Simulation summary

| compound | system | functional | remark | surface energy (mean of both faces, relative to the crystal and free H2O at 0 K) [J/m2] | energy change from the bare film (per H2O taken up, negative if favorable) [eV] |
|---|---|---|---|---|---|
| isolated slab with 5 metal-atom layers built from bulk P42/nmc Hf0.5Zr0.5O2 in the (101) orientation | indexed with a = 3.6 Å, b = 3.6 Å, c = 5.2 Å, alternating Hf/Zr layers, coverage of 5 H2O per 45 Å² surface cell on each side | LDA on r²SCAN+rVV10 geometries | the same calculation in r2SCAN+rVV10 missed its lab check | -1.04 | -1.401 |